With r2SCAN+U, we obtain for LiCrGe$_{2}$O$_{6}$ (C2/c) an electron effective mass of 2.20 m_e.
With r2SCAN+rVV10, we obtain for Zr(H2PO4)(PO4)·2H2O (P21) an electron effective mass of 5.40 m_e.
With r2SCAN+U, we obtain for Sr$_{3}$ZnNiO$_{6}$ (R$\bar{3}$c) an electron effective mass of 8.90 m_e.
With r2SCAN, we obtain for Zn4Ta2O9 (P-1) an electron effective mass of 3.50 m_e.
With r2SCAN, we obtain for Sr2RhSnO6 (P21/c) an electron effective mass of 5.10 m_e.
With r2SCAN, we obtain for KLiN$_{2}$H$_{4}$S$_{2}$O$_{6}$ (P2$_{1}$) an electron effective mass of 0.58 m_e.
With r2SCAN, we obtain for InAlP$_{2}$ (I$\bar{4}$2d) an electron effective mass of 0.37 m_e.
Calculations on Fr$_{5}$AgO$_{2}$Te (P4/mmm) with r2SCAN+rVV10 yield an electron effective mass of 0.44 m_e.
With r2SCAN, we obtain for TlCuUS$_{3}$ (Cmcm) an electron effective mass of 2.10 m_e.
With r2SCAN+rVV10, we obtain for Er(IO$_{3}$)$_{3}$·2H$_{2}$O (P$\bar{1}$) an electron effective mass of 3.00 m_e.
Calculations on Bi$_{6}$HfO$_{8}$(PO$_{4}$)$_{2}$ (C2) with r2SCAN yield an electron effective mass of 0.57 m_e.
With r2SCAN, we obtain for Sr2CaMoN4 (Pmn21) an electron effective mass of 2.20 m_e.
With r2SCAN, we obtain for Ag$_{7}$S$_{2}$BrCl$_{2}$ (Imm2) an electron effective mass of 0.30 m_e.
With r2SCAN, we obtain for SrZnAsF (P4/nmm) an electron effective mass of 0.25 m_e.
Calculations on CaTiSn(PO$_{4}$)$_{3}$ (R3c) with r2SCAN+U yield an electron effective mass of 0.58 m_e.
With r2SCAN+rVV10, we obtain for NaScPuCl$_{6}$ (P$\bar{3}$1c) an electron effective mass of 8.20 m_e.
With r2SCAN, we obtain for SrAlVO$_{5}$ (C2/c) an electron effective mass of 3.10 m_e.
Calculations on Zn$_{3}$MnFe$_{8}$O$_{16}$ (P$\bar{4}$m2) with r2SCAN+U yield an electron effective mass of 2.50 m_e.
Calculations on KCuSe (P6$_{3}$/mmc) with r2SCAN yield an electron effective mass of 0.14 m_e.
Calculations on NbAsO$_{4}$ (P$\bar{1}$) with r2SCAN+rVV10 yield an electron effective mass of 2.30 m_e.
With r2SCAN+U, we obtain for Y$_{2}$MnPdO$_{6}$ (P2$_{1}$/c) an electron effective mass of 1.10 m_e.
Calculations on MgIrF$_{6}$ (R$\bar{3}$) with r2SCAN yield an electron effective mass of 15.00 m_e.
With r2SCAN, we obtain for Rb2RuTe3O12 (R-3m) an electron effective mass of 4.90 m_e.
With r2SCAN+U, we obtain for majindeite (Mg$_{2}$Mo$_{3}$O$_{8}$) an electron effective mass of 8.80 m_e.
With r2SCAN+rVV10, we obtain for CsK$_{3}$Se$_{2}$ (Pmc2$_{1}$) an electron effective mass of 0.31 m_e.
Calculations on Ag3Ga3SiSe8 (P-4) with r2SCAN+rVV10 yield an electron effective mass of 0.17 m_e.
With r2SCAN+U, we obtain for Li4Mn3FeO8 (R-3m) an electron effective mass of 3.40 m_e.
Calculations on FeRu2(CO)6Cl6·8H2O (P-1) with r2SCAN+U+rVV10 yield an electron effective mass of 17.00 m_e.
Calculations on CsMn$_{2}$V$_{2}$O$_{7}$Cl (Pma2) with r2SCAN+U yield an electron effective mass of 25.00 m_e.
With r2SCAN+rVV10, we obtain for RbMg4BiSb2 (P4/mmm) an electron effective mass of 0.39 m_e.
With r2SCAN+rVV10, we obtain for C$_{20}$H$_{15}$BrO$_{3}$S (P2$_{1}$) an electron effective mass of 46.00 m_e.
With r2SCAN, we obtain for Rb$_{2}$PbSi$_{2}$O$_{7}$ (C2/c) an electron effective mass of 0.79 m_e.